First-principles data

We ran DD-r²SCANH with spin-orbit coupling on KLiZnO2 in P3m1 and found that its smallest vertical gap relative to the band gap Eg, both from DD-r2SCANH is 0.00 eV.
When Zn3WN4 in P6_3mc is calculated with DD-r²SCANH with spin-orbit coupling, the smallest vertical gap relative to the band gap Eg, both from DD-r2SCANH is 0.10 eV.
We ran DD-r²SCANH with spin-orbit coupling on RhTaO4 in I4_1md and found that its smallest vertical gap relative to the band gap Eg, both from DD-r2SCANH is 0.03 eV.
We ran DD-r²SCANH with spin-orbit coupling on LaAcO2Te in I4mm and found that its smallest vertical gap relative to the band gap Eg, both from DD-r2SCANH is 0.10 eV.
When TiGeO4 in I-4m2 is calculated with DD-r²SCANH with spin-orbit coupling, the smallest vertical gap relative to the band gap Eg, both from DD-r2SCANH is 0.23 eV.
We ran DD-r²SCANH with spin-orbit coupling on barium beryllium fluoride in I4_1/a and found that its smallest vertical gap relative to the band gap Eg, both from DD-r2SCANH is 0.09 eV.
We ran DD-r²SCANH with spin-orbit coupling on CuGaSnSe4 in I-4 and found that its smallest vertical gap relative to the band gap Eg, both from DD-r2SCANH is 0.00 eV.
We ran DD-r²SCANH with spin-orbit coupling on matlockite-type bismuth(III) oxybromide and found that its smallest vertical gap relative to the band gap Eg, both from DD-r2SCANH is 0.19 eV.
When BeCO3·H2O in P1 is calculated with DD-r²SCANH, the smallest vertical gap relative to the band gap Eg, both from DD-r2SCANH is 0.34 eV.
We ran DD-r²SCANH with spin-orbit coupling on ferroelectric LiTaO3 in R3c and found that its smallest vertical gap relative to the band gap Eg, both from DD-r2SCANH is 0.02 eV.
We ran DD-r²SCANH with spin-orbit coupling on TlIn(BO3)2 in R-3 and found that its smallest vertical gap relative to the band gap Eg, both from DD-r2SCANH is 0.59 eV.
We ran DD-r²SCANH with spin-orbit coupling on Sr2ZnBeF8 in P2_1 and found that its smallest vertical gap relative to the band gap Eg, both from DD-r2SCANH is 0.00 eV.